ωB97X-D3(BJ) gives gaseous TaCl2(OH)⁻ (doublet, rearranged, anion of: dichloro(hydroxo)tantalum) a shortest Ta–Cl distance of 2.370 angstrom and a tantalum–oxygen distance of 1.907 angstrom.

LAK on r2SCAN geometries predicts that an O atom (bonded to 1 In, 1 Ga and 2 Zn; 3.68 Å from the defect) at an O vacancy holding one H (charge -1; as H on metal; the missing O was bonded to 1 In, 1 Ga and 2 Zn; nearest metals Zn at 1.3 Å, Ga at 1.9 Å, Zn at 1.9 Å, In at 2.6 Å and Ga at 3.2 Å) in a-InGaZnO₄ obtained at a quenching rate of 3 K ps⁻¹ (remark: such values missed their lab check; a learned potential made the glass; it may ionize in a larger cell; metals trap two of the electrons, and in HSE06 such forms are almost never as stable as charge +1) has a ¹⁷O quadrupolar coupling constant C_Q of -3.68 MHz.

PBEsol gives the band of the Hf-O stretch of OH bonded to Hf (mixed with the bend of OH bonded to Hf; the 2nd highest in wavenumber of 3 such; one mode per cell) at the reacting site after the step O-HfCl(OH)2* + H2O → O-Hf(OH)3* + HCl (earlier: HfCl4 binds at O-H and loses Cl as HCl, then H2O replaces the grafted group's Cl with OH, releasing HCl (twice)) on SiO₂(101) (α-cristobalite, 4.9 single silanols/nm²) (1.6 nm² cell) (remark: the product may have lower forms) a mean length of the bonds involved in the stretch of 1.993 angstrom.

binary-encounter-Bethe (BEB) theory on G0W0 levels//ωB97X-D3(BJ) gives gaseous MgCp(CF3) (name: (cyclopentadienyl)(trifluoromethyl)magnesium) (remark: not checked against measurements) an electron energy at the ionization cross section maximum of 82 eV.

r2SCAN+rVV10 gives an O vacancy near the interface of amorphous SiO₂ on one-layer MoS₂ (3.2 Å into the amorphous SiO2 from interface 2, at a site bonded to 2 Si) (remark: one site in one model; one charge is only metastable; not converged with the cell's size; the same calculation in HSE06 missed its lab check) an energy separation from the monolayer MoS₂ VBM up to the (+2/+1) transition level of -0.49 eV and an energy separation from the monolayer MoS₂ VBM up to the (+2/0) transition level of -0.79 eV.

r2SCAN predicts that an O atom (bonded to 2 In and 1 Ga; 3.13 Å from the defect) at an O vacancy holding one H (charge +1; as H on metal; the missing O was bonded to 2 In and 1 Ga; nearest metals In at 1.9 Å, In at 2.1 Å, Ga at 2.7 Å, Ga at 3.1 Å and Ga at 3.4 Å) in amorphous indium gallium zinc oxide with an atomic ratio of In:Ga:Zn = 3:2:1 (remark: not checked against measurements; a learned potential made the glass; without the cell's charged background, about 0.2 eV higher per unit of positive charge; with the core hole its sign may differ) has an O 1s binding energy shift in the initial-state approximation, relative to the O mean in the pristine film of -0.30 eV and an initial-state O 1s core-level shift (CLS) from the same atom's binding energy in the pristine structure of -0.15 eV.

HSE06 band edges on the r2SCAN+rVV10 line-up gives a shorted capacitor of polar (Pca21) ZrO2 (001) between Ni-ended NiSi2(001) electrodes (8 cation planes thick, fluorite-type NiSi2 strained to fit the film, abrupt single-domain model, polarization counted from cubic fluorite) (remark: this method missed its lab check; the electrode is strained by up to 5.8%) an EF − EV at the interface that the polarisation points towards of 2.31 eV.

LAK on r2SCAN geometries predicts that an O atom (bonded to 3 Ga; 3.72 Å from the defect) at interstitial H (charge +1; as a hydroxyl; nearest metals Ga at 2.4 Å, Ga at 2.6 Å, In at 2.7 Å, Ga at 2.8 Å and Ga at 3.0 Å) in amorphous indium gallium zinc oxide with an atomic ratio of In:Ga:Zn = 2:3:1 (remark: such values missed their lab check; a learned potential made the glass) has a ¹⁷O quadrupolar coupling constant C_Q of 5.18 MHz.